DFT results

OFR2 run on TiMoCN in P-3m1, no. 164, neutral Ti vacancy defect (VTi) (next to 6 C), 32-atom cell, from the pure elements (remark: doubtful: it includes the strain energy of another functional's geometry) finished: formation energy E_f = 4.60 eV
DFT-PBEsol run on (100)-oriented Pt8Ni surface in I4/mmm, no. 139, 4.1 Å film finished: maximum spin magnetic moment on a single atom = 0.718 μB
DFT-r2SCAN run on Ba2ZnS3 in Pnma, no. 62, neutral Ba vacancy defect (VBa) (10-fold site), 48-atom cell (remark: doubtful: the moment doesn't fit the electron count, so bands are partly filled on this k-mesh) finished: net μ_spin per cell = 1.81 μB, maximum spin magnetic moment on a single atom = 0.142 μB
SevenNet-0 (machine-learned potential) run on Ca2Pd2Si in Fdd2, Hf substituting for Ca, 1 in 12 finished: ΔE_sub = 0.95 eV